First-principles data

Q: What does DFT (r2SCAN) give for the fluorine–oxygen complex ($\mathrm{F_{S}}$–$\mathrm{O_{S}}$) in 2H-MoS$_2$ (2H polytype, at the measured lattice, charge -1)?
A: The QTAIM charge of a single Mo atom 3.7 Å away from the defect centre is 1.25 e, the q$_{Bader}$(S) averaged over 2 atoms 3.8 Å from the defect center is -0.65 e and the q$_{Bader}$(Mo) averaged over 2 atoms 5.0 Å from the defect center is 1.24 e.